Computed values

r2SCAN+rVV10 run on Y5Te4Se (I4/m) finished: formation energy = -1.64 eV per atom
r2SCAN run on tetragonal FeIn31O32 (I4mm) finished: formation energy = -1.53 eV per atom
r2SCAN run on monoclinic HgAu2GeSeS3 (Cm) finished: formation energy = -0.15 eV per atom
r2SCANh run on triclinic ordered Mg0.0625Zn0.9375GeAs0.5P1.5 (P1) finished: formation energy = -0.29 eV per atom
r2SCAN run on T2-MgAl2C2 (P-3m1) finished: formation energy = -0.19 eV per atom
r2SCAN run on monoclinic In7V8ReO32 (C2/m) finished: formation energy = -2.23 eV per atom
r2SCAN run on monoclinic Co7Al3 (C2/m) finished: formation energy = -0.29 eV per atom
r2SCAN run on hexagonal Au2Sn3 (P6_3/mmc) finished: formation energy = -0.08 eV per atom